HSE06 run on intermetallic Sr₅Zn₆ (space group #65), V_Zn× (site 1 of 3), 33-atom supercell, Sr-rich conditions (remark: doubtful: it includes the strain energy of another functional's geometry) finished: formation energy = 0.29 eV
PET-OMAD-S (machine-learned potential) run on Y2PtAl (space group P4/mmm), neutral Y-on-Al antisite, 32-atom cell, from the pure elements finished: formation energy = 1.38 eV
HSE06 run on Y3Pd2In3 (space group P31m), neutral Y-on-In antisite, 24-atom cell, from the pure elements (remark: doubtful: it includes the strain energy of another functional's geometry) finished: formation energy = 0.85 eV
BEEF-vdW run on Ti₄GeC₂P (space group #187), Geᵢ×, vs. pure elements, 32 atoms/cell (remark: doubtful: it includes the strain energy of another functional's geometry) finished: formation energy = 3.23 eV